Calculated properties

HSE predicts that MoPt2-type Pt2V (-1% biaxial strain in the (001) plane) has a density of states within about 0.2 eV of the Fermi energy of 0.468 states/eV per atom, an average Fermi velocity of 6.817 10⁵ m/s, an E_strain of 4.333 meV atom⁻¹ and a half-trace of the in-plane stress tensor (compression negative) of -4.958 GPa.
GGA-PBEsol predicts that orthorhombic osmium diboride (-1% biaxial strain in the (001) plane) has a density of states within about 0.2 eV of the Fermi energy of 0.200 states/eV per atom, a Drude plasma energy ħω_p averaged over directions of 4.747 eV, a product of resistivity and electron mean free path, averaged over directions of 14.31 10⁻¹⁶ Ω m², an E_strain of 3.999 meV atom⁻¹ and a half-trace of the in-plane stress tensor (compression negative) of -7.317 GPa.
r²SCAN predicts that HfVTi2N4 (I4/mmm) (remark: not the ground state; doubtful) has a density of states within about 0.2 eV of the Fermi energy of 0.583 states/eV per atom.
r²SCAN gives tetragonal CdNi6Ta (P4/mmm) (on the lattice of TaNi6In) a density of states within about 0.2 eV of the Fermi energy of 0.851 states/eV per atom.
HSE predicts that hexagonal tungsten mononitride (P-6m2) (+0.75% shear strain between [0001] and [1-100]) has a density of states within about 0.2 eV of the Fermi energy of 0.425 states/eV per atom, an average Fermi velocity of 8.472 10⁵ m/s, an E_strain of 0.196 meV atom⁻¹ and a stress in shear of 0.948 GPa.
DFT-LDA gives anti-CdCl2-type yttrium hypocarbide a density of states within about 0.2 eV of the Fermi energy of 0.964 states/eV per atom and an average Fermi velocity of 2.194 10⁵ m/s.
PBEsol+U gives Hf2Ti2O (P4/mmm) a density of states within about 0.2 eV of the Fermi energy of 0.715 states/eV per atom.
DFT-LDA gives B1 cadmium monoxide a density of states within about 0.2 eV of the Fermi energy of 0.228 states/eV per atom and an average Fermi velocity of 2.430 10⁵ m/s.
GGA-PBEsol gives trigonal C2Hf3MoSi2 (P3m1) a density of states within about 0.2 eV of the Fermi energy of 0.330 states/eV per atom, a VRH shear modulus G of 120.6 GPa, a Young's modulus E in the Hill approximation of 298.6 GPa, an elastic tensor component C11 of 310.6 GPa, an elastic tensor component C12 of 111.1 GPa and an elastic tensor component C13 of 134.5 GPa.
BEEF-vdW predicts that rhombohedral InSbSn2 (R3m) has a density of states within about 0.2 eV of the Fermi energy of 0.559 states/eV per atom and an average Fermi velocity of 8.567 10⁵ m/s.
AM05 predicts that CsCl-type AlPd has a density of states within about 0.2 eV of the Fermi energy of 0.316 states/eV per atom and an average Fermi velocity of 10.42 10⁵ m/s.
DFT-LDA predicts that monoclinic CuGaLa (C2/m) has a density of states within about 0.2 eV of the Fermi energy of 0.754 states/eV per atom.